First-principles data

trigonal TaHfVC3 (space group P3m1, no. 156), +1.5% (0001) biaxial strain, out-of-plane dimension fixed; DFT (PBE); ⟨d_NN⟩ 2.216 Å; minimum first-shell coordination distance d_min of C 2.173 Å; longest C–X distance (X = first-shell neighbor) 2.333 Å
triclinic ordered Ge0.5Sn0.25Si0.25O2 (space group P1, no. 1), -2.25% (001) biaxial strain, out-of-plane dimension fixed; DFT (PBEsol); ⟨d_NN⟩ 1.715 Å; minimum first-shell coordination distance d_min of Sn 1.933 Å; longest Sn–X distance (X = first-shell neighbor) 1.947 Å
tetragonal AuMn3La2Si4 (space group P-4m2, no. 115), +1.5% (001) biaxial strain, out-of-plane dimension fixed; DFT-LDA; ⟨d_NN⟩ 2.562 Å; minimum first-shell coordination distance d_min of Si 2.343 Å; longest Si–X distance (X = first-shell neighbor) 2.593 Å
ordered MoSe0.5S1.5, 2D sheet, ε = +1.6% along the shortest lattice translation, zero transverse strain; DFT (PBEsol); ⟨d_NN⟩ 2.410 Å; thickness excluding van der Waals radii 3.421 Å; minimum first-shell coordination distance d_min of Se 2.516 Å; longest Se–X distance (X = first-shell neighbor) 2.524 Å
BiAsSeTe2, sheet; DFT (PBEsol); ⟨d_NN⟩ 2.837 Å; thickness excluding van der Waals radii 6.996 Å; lattice parameter a 4.084 Å; length of lattice vector b 7.180 Å; mean distance d_avg of the 6 nearest atoms from the As site 2.861 Å
VNb2Mo3S12, 2D sheet, -1.5% equibiaxial in-plane strain; DFT (PBE); ⟨d_NN⟩ 2.393 Å; thickness excluding van der Waals radii 3.169 Å; minimum first-shell coordination distance d_min of V 2.350 Å; longest V–X distance (X = first-shell neighbor) 2.382 Å
monoclinic ZrCu (space group Cm, no. 8), +1% (001) biaxial strain, out-of-plane dimension fixed; r2SCAN meta-GGA; ⟨d_NN⟩ 2.650 Å; minimum first-shell coordination distance d_min of Zr 2.672 Å; longest Zr–X distance (X = first-shell neighbor) 3.372 Å
rhombohedral GeSi6C7 (space group R3m, no. 160), same cell size and shape as SnSi6C7; DFT (PBEsol); ⟨d_NN⟩ 1.925 Å; mean distance d_avg of the 4 nearest atoms from the Ge site 1.972 Å
TiCrCSi (space group R3m), -4.5% uniaxial strain along [0001], other dimensions held; r2SCAN meta-GGA; ⟨d_NN⟩ 2.118 Å; minimum first-shell coordination distance d_min of Si 2.473 Å; longest Si–X distance (X = first-shell neighbor) 2.961 Å
ferroelectric LN (space group R3c, no. 161), +2.4% [0001] uniaxial strain, lateral dimensions fixed; DFT (PBE); ⟨d_NN⟩ 1.927 Å; minimum first-shell coordination distance d_min of Li 2.107 Å; longest Li–X distance (X = first-shell neighbor) 2.274 Å
GeSiN2O (space group Cm), -1.5% uniaxial strain along [100], other dimensions held; DFT (PBE); ⟨d_NN⟩ 1.718 Å; minimum first-shell coordination distance d_min of N 1.724 Å; longest N–X distance (X = first-shell neighbor) 1.849 Å
trigonal ordered ReSe0.5Te1.5 (space group P3m1, no. 156), same cell size and shape as W2SeTe3; rev-vdW-DF2; ⟨d_NN⟩ 2.650 Å; mean distance d_avg of the 6 nearest atoms from the Re site 2.667 Å
rhombohedral Zn3TeO6 (zinc orthotellurate) (space group R3, no. 146), same cell size and shape as Ni3TeO6; DFT (PBEsol); ⟨d_NN⟩ 1.940 Å; mean distance d_avg of the 6 nearest atoms from the Zn site 2.086 Å
trigonal CoIr2Ru3 (space group P-3m1, no. 164), +1.5% [0001] uniaxial strain, lateral dimensions fixed; DFT (PBEsol); ⟨d_NN⟩ 2.624 Å; minimum first-shell coordination distance d_min of Co 2.588 Å; longest Co–X distance (X = first-shell neighbor) 2.660 Å
SnSTe, sheet; DFT (PBE); ⟨d_NN⟩ 2.748 Å; thickness excluding van der Waals radii 3.322 Å; lattice parameter a 3.881 Å; mean distance d_avg of the 3 nearest atoms from the Sn site 2.654 Å
rhombohedral WZrN2 (space group R-3m, no. 166), same cell size and shape as ZrTiN2; DFT (PBE); ⟨d_NN⟩ 2.200 Å; mean distance d_avg of the 6 nearest atoms from the W site 2.184 Å